HfNi₆Si₄ (P6̄m2), neutral missing Ni atom (12-fold site), cell size N_atoms = 33
functional: HSE12s
remark: doubtful: the average over energy may be far from the value at the Fermi level itself, and can even change the other way
density of states within about 0.4 eV of the Fermi level: 0.350 states/eV per atom

MoSSe (Pmma), neutral missing S atom, 24-atom cell, μi = μi(pure element)
functional: rev-vdW-DF2
formation energy: 3.3 eV

Ga2GeS (I-42d)
functional: SevenNet-0 (machine-learned potential)
formation energy: -0.3 eV/atom

Mn₂Fe₂Co(112̄0) slab (R3m), 3.6 Å thick layer
functional: HISS
density of states within about 0.2 eV of the Fermi level: 0.144 states/eV per atom
spin polarisation near the Fermi level: 52.83 %
largest spin moment on one atom: 4.096 μB